Computed values

When Mo(CO)2(NO) on Mo(111) is calculated with r2SCAN+rVV10//rev-vdW-DF2 (remark: the same calculation in rev-vdW-DF2 missed its lab check), the formation energy (against Mo(s), CH4(g), H2O(g), NH3(g) and H2(g)) is 2.83 eV.
When Mo((CH3)3CNH2)(NH2) adsorbed on Mo/N-terminated β-Mo2N(001) is calculated with rev-vdW-DF2 (remark: this method missed its lab check), the formation energy (against Mo(s), CH4(g), NH3(g) and H2(g)) is 1.50 eV.
We ran RPBE//rev-vdW-DF2 on atomic iridium on the Ir(111) surface precovered with oxygen at 9.7 atoms/nm² (A = 1.03 nm²) (remark: the same calculation in rev-vdW-DF2 missed its lab check on clean surfaces; the layer rearranges into a higher form than its reference, and a lower one may exist; the search may have missed a lower arrangement of the layer) and found that its formation energy (against Ir(s)) is 0.84 eV and its change in adsorption energy from the clean surface (positive if weaker) is -0.88 eV.
When CN-precovered Ru(0001) (2.0 CN per nm²) with adsorbed CCHCHC (A = 1.02 nm²) is calculated with rev-vdW-DF2 (remark: this method missed its lab check on clean surfaces), the formation energy (against CH4(g) and H2(g)) is 3.49 eV and the change in adsorption energy from the clean surface (positive if weaker) is 0.11 eV.
When TaHCp2 adsorbed on N-terminated ε-TaN(10-11) is calculated with r2SCAN+rVV10//rev-vdW-DF2 (remark: the same calculation in rev-vdW-DF2 missed its lab check; a pose with a barely broken bond is lower; some starts fell apart, so it may be short-lived), the formation energy (against Ta(s), CH4(g) and H2(g)) is 9.08 eV.
When CNH2 adsorbed on Al-terminated γ-TiAl(110) is calculated with RPBE//rev-vdW-DF2 (remark: the same calculation in rev-vdW-DF2 missed its lab check), the formation energy (against CH4(g), NH3(g) and H2(g)) is 1.70 eV.
We ran HSE06 (relaxed in HSE06) on a-In2O3 with interstitial F (fluoride site at q = -1, F–In bond lengths 2.17, 2.26 and 2.55 Å, E_F at the CBM, referenced to ½F2) (remark: a learned potential made the glass; not checked against measurements; one site in one model) and found that its formation energy (charge -1) is -2.78 eV.
We ran HSE06 on missing O atom near the interface of amorphous Al2O3 with amorphous InGaZnO4 (3.8 Å into a-InGaZnO4 from interface 1, 3 Ga neighbors, E_F = E_VBM(a-InGaZnO4), O2 molecule reference) (remark: one site in one model; a nearby site is lower; a lower state of another sort isn't counted; not converged with the cell's size; a lower structure may be missing; not checked against measurements) and found that its formation energy (charge +2) is -1.50 eV.
When Cl on O's site in amorphous In-Ga-Zn oxide (In:Ga:Zn = 5:1:6) (at an O site originally bonded to Zn at 1.90 Å, Zn at 1.93 Å, In at 2.09 Å, Fermi level at the conduction band minimum, against ½Cl2 and ½O2) is calculated with HSE06 (remark: a learned potential made the glass; not checked against measurements; one site in one model; includes a lasting rearrangement of the glass), the formation energy (charge +1) is 0.98 eV.
When SiFN(CH3)2 adsorbed on C54-TiSi2(111) with Si termination is calculated with optB88-vdW//rev-vdW-DF2 (remark: the same calculation in rev-vdW-DF2 missed its lab check), the formation energy (against CH4(g), NH3(g), SiH4(g), HF(g) and H2(g)) is -0.42 eV.
We ran optB88-vdW//rev-vdW-DF2 on CHCHCHCHCHCH adsorbed on Rh(111) (remark: the same calculation in rev-vdW-DF2 missed its lab check) and found that its formation energy (against CH4(g) and H2(g)) is 4.96 eV.
We ran HSE06 (relaxed in HSE06) on interstitial F in amorphous In-Ga-O with an In/Ga atomic ratio of 1/5 (fluoride site in the -1 state, F–cation distances 2.00 Å (Ga) and 2.22 Å (In), E_F at the CB edge, ref. ½F2) (remark: a learned potential made the glass; not checked against measurements; one site in one model) and found that its formation energy (charge -1) is -3.20 eV.
When interstitial Cl in amorphous In-Zn-O with an In/Zn atomic ratio of 5/1 (at a site where it rests at charge -1 as a chloride ion, with Cl bonded to In at 2.48 Å, Zn at 2.78 Å, In at 2.83 Å, Fermi level at the conduction band minimum, against ½Cl2) is calculated with r2SCAN (remark: a learned potential made the glass; not checked against measurements; one site in one model), the formation energy (charge -1) is -1.10 eV.
We ran HSE06 on missing O atom near the interface of amorphous SiO2 with amorphous InGaZnO4 (3.0 Å from interface 2 in a-SiO2, coordinated by 2 Si, E_F at the a-InGaZnO4 VBM, chemical potential referenced to O2 molecules) (remark: one site in one model; not checked against measurements) and found that its formation energy (charge +1) is 3.38 eV and its formation energy (charge 0) is 5.85 eV.
When interstitial O in amorphous In-Ga-O with an In/Ga atomic ratio of 3/1 (site hosting a peroxo group at defect charge 0, each O bound to two In (2.09, 2.23 Å for one and 2.20, 2.22 Å for the other), Fermi level at the bottom of the conduction band, with respect to 1/2 O2) is calculated with HSE06 (remark: a learned potential made the glass; not checked against measurements, and a related check on crystals missed; one site in one model), the formation energy (charge 0) is 0.98 eV and the formation energy (charge -2) is 0.00 eV.
When CH3N(CH3)CH2CH adsorbed on the (111) facet of CoSi2 with Si as the terminating layer is calculated with RPBE//rev-vdW-DF2 (remark: the same calculation in rev-vdW-DF2 missed its lab check), the formation energy (against CH4(g), NH3(g) and H2(g)) is 4.52 eV.
We ran DD-PBE0 on nitrogen incorporated in place of oxygen in an amorphous oxide of In, Ga and Zn in the atomic ratio 1:2:1 (site: O, original neighbors: Ga 1.95 Å, Ga 1.98 Å, Zn 2.03 Å, In 2.16 Å, Fermi level: CBM, reference states: ½N2 and ½O2) (remark: a learned potential made the glass; not checked against measurements, and a related check on crystals missed; a single hole may be bound too weakly; one site in one model) and found that its formation energy (charge 0) is 4.88 eV.
We ran HISS on interstitial O in amorphous In-Ga-Zn oxide (In:Ga:Zn = 5:1:3) (at a site where it rests at charge 0 as a peroxide ion, with O bonded to In at 2.15 Å, In at 2.15 Å, Ga at 2.33 Å, and O bonded to Ga at 1.91 Å, In at 2.51 Å, Fermi level at the conduction band minimum, against ½O2) (remark: a learned potential made the glass; not checked against measurements, and a related check on crystals missed; one site in one model) and found that its formation energy (charge 0) is 0.68 eV and its formation energy (charge -2) is -1.61 eV.
We ran HISS on oxygen vacancy (V_O) in the vicinity of the SiO2/Si(111) interface (a-SiO2, 2.5 Å from interface 2, 2-Si-bonded site, E_F at Si VBM, chemical potential from the O2 molecule) (remark: one site in one model; a lower state of another sort isn't counted; not checked against measurements) and found that its formation energy (charge +1) is 7.80 eV.
When the vacancy (V_{Cu}) in Cu (Fm-3m, no. 225) is calculated with r2SCAN (remark: this method missed its lab check on diffusion in compounds, but not in pure metals), the formation energy is 1.15 eV.
We ran r2SCAN on an interstitial O2 molecule in a-InGaZnO of composition In:Ga:Zn = 2:1:1 (at a site beside a void where it rests at charge 0 as a triplet O2 molecule, with O bonded to no metal, and O bonded to Zn at 2.38 Å, In at 2.63 Å, Fermi level at the conduction band minimum, against O2 gas) (remark: a learned potential made the glass; not checked against measurements, and a related check on crystals missed; without dispersion; one site in one model) and found that its formation energy (charge 0) is 0.80 eV, its formation energy (charge -1) is 0.39 eV and its formation energy (charge -2) is -0.27 eV.
We ran RPBE//rev-vdW-DF2 on SiHI adsorbed on Ni/Si-terminated NiSi(111) (remark: the same calculation in rev-vdW-DF2 missed its lab check) and found that its formation energy (against SiH4(g), HI(g) and H2(g)) is -1.15 eV.
When CCC adsorbed on Si-terminated Mo3Si(110) is calculated with optB88-vdW//rev-vdW-DF2 (remark: the same calculation in rev-vdW-DF2 missed its lab check), the formation energy (against CH4(g) and H2(g)) is 5.50 eV.
We ran RPBE//rev-vdW-DF2 on Si2 adsorbed on the (10-12) facet of TaSi2 with Si as the terminating layer (remark: the same calculation in rev-vdW-DF2 missed its lab check; the surface itself rearranges) and found that its formation energy (against SiH4(g) and H2(g)) is -0.45 eV.